Crystal	Case	Functional	Remark	Result
F/AlN(0001) at θ = 0.75 F per surface Al	surface Al atom (bonded to 3 N, and to O of the adsorbate; 1.8 Å below the adsorbate-free surface's top heavy atom; Al-N 1.86 to 1.88 Å, Al-adsorbate O 1.93 Å) beside intact adsorbed acetylacetone (enol), surface coverage 1.00 nm⁻²	r2SCAN ΔSCF on r2SCAN+rVV10 geometries	its lab check passed, but had no case like this; the slab has an unscreened polarization field; the slab's own field lowers the top's lines by roughly 0.55 eV against the substrate's; its calibration, in a metal, may not carry over; a bond of the surface opens	binding energy E$_b$ of the aluminum 2p3/2 level with respect to the vacuum level of the surface without adsorbates (calibrated to one measured line) 80.50 eV
bare a-Al$_2$O$_3$ surface	surface Al atom (bonded to 3 O, and to O of the adsorbate; 0.6 Å below the adsorbate-free surface's top heavy atom) beside reacted EtOH (split into C2H5O (on Al) and H (on O)), surface coverage 0.90 nm⁻²	PBEsol ΔSCF on r2SCAN+rVV10 geometries	one small patch, and a learned potential made the glass; its calibration, in a metal, may not carry over; other products may be lower	binding energy E$_b$ of the aluminum 2p3/2 level with respect to the vacuum level of the surface without adsorbates (calibrated to one measured line) 79.79 eV
bare Al(111)	surface Al atom (bonded to 9 Al, and to Ta of the adsorbate; level with the adsorbate-free surface's top heavy atom) beside intact adsorbed TaCl5, coverage 0.91 per nm²	PBEsol ΔSCF on r2SCAN+rVV10 geometries	its lab check passed, but had no case like this	Al 2p3/2 binding energy (referenced to the Fermi level, calibrated to one measured line) 72.50 eV; Al 2p3/2 binding energy shift relative to the substrate peak -0.15 eV
bare Cu(111)	Al atom (in CH3Al; bonded to C, and to 3 Cu of the surface) of the adsorbed product of the step AlMe2* → AlMe* + Me* (earlier: AlMe3 monomer dissociates at its bond to Me), coverage 1.14 per nm²	r2SCAN ΔSCF on r2SCAN+rVV10 geometries	its lab check passed, but had no case like this; its calibration, in a metal, may not carry over; the product may have lower forms	Al 2p3/2 binding energy (referenced to the Fermi level, calibrated to one measured line) 72.67 eV
chlorine-passivated Si(100)-2×1 surface with a single Cl on every dimer atom	Al atom (in C6H18AlN3; bonded to 3 N, and to Cl of the surface) of reacted Al(NMe2)3 (turned into C6H18AlClN3 (with Cl from the slab, on Si)), surface coverage 0.85 nm⁻²	HSE06 ΔSCF on r2SCAN+rVV10 geometries	its lab check passed, but had no case like this; its calibration, in a metal, may not carry over; other products may be lower	binding energy E$_b$ of the aluminum 2p3/2 level with respect to the vacuum level of the surface without adsorbates (calibrated to one measured line) 78.10 eV
clean (001) face of HfO$_2$ in the monoclinic phase	Al atom (in AlCl2; bonded to 2 Cl, and to 2 O of the surface) of reacted AlCl3 (split into AlCl2 (on Hf and O) and Cl (on Hf)), surface coverage 0.95 nm⁻²	PBEsol ΔSCF on r2SCAN+rVV10 geometries	its lab check passed, but had no case like this; the surface is metastable, as it has a lower form; its calibration, in a metal, may not carry over; other products may be lower	binding energy E$_b$ of the aluminum 2p3/2 level with respect to the vacuum level of the surface without adsorbates (calibrated to one measured line) 79.30 eV